First-principles data

adatom of niobium on the D022-ordered Al$_{3}$Nb(110) surface terminated by aluminum, lowest-energy termination, no surface reconstruction / DFT (r2SCAN) (remark: not checked against measurements; its lowest form is Nb on Al's site plus Al adatom; may include the magnetism of the slab's underside; uses lower magnetic states in which it wasn't relaxed) / effective formation energy (stoichiometric bulk reference, 300 °C) 2.22 eV
CoSi in P2$_{1}$3, Si vacancy ($\mathrm{V_{Si}}$) / RPBE (remark: the same calculation in r2SCAN missed its lab check on diffusion in compounds) / effective defect formation energy in the stoichiometric compound at 300 °C 1.54 eV
Sc vacancy on the Al/Sc-terminated (100) surface of L1_2 Al$_{3}$Sc, lowest-energy termination, no surface reconstruction / DFT (PBEsol) (remark: not checked against measurements) / effective formation energy (stoichiometric bulk reference, 300 °C) 0.56 eV
Lu adatom on the Al-terminated C15 Al$_{2}$Lu(111) surface, lowest-energy termination, no surface reconstruction / DFT (PBEsol) (remark: not checked against measurements) / effective formation energy (stoichiometric bulk reference, 300 °C) 0.44 eV